Calculated properties

crystal, space group, system, functional, remark, ΔV/V0 [%]
Hf3SSe5, P3m1, at 2 GPa, PBE+D3(BJ), -, -4.779
Ge1 Ni3 Pd3 Si2, P-6, at 4 GPa, DFT-PBEsol, -, -1.850
LaTaTe, P4/nmm, at 8 GPa, DFT-PBE, -, -11.35
ordered Hg0.5Cd0.5S0.5Te0.5, R3m, at 0.5 GPa, DFT-PBEsol, -, -0.996
BaAl4, I4/mmm, at 6 GPa, DFT-PBEsol, -, -8.789
ordered MgBr1.5I0.5, P3m1, at 3 GPa, PBE+D3(BJ), -, -10.31
ordered Si2.5Ge0.5C2, R3m, at 4 GPa, DFT-PBEsol, doubtful: the cell's symmetry or starting geometry may have kept it from a lower structure, 0.428
Pb1 S1 Sn1 Te1, P4/mmm, at 2 GPa, DFT (r2SCAN), -, -3.759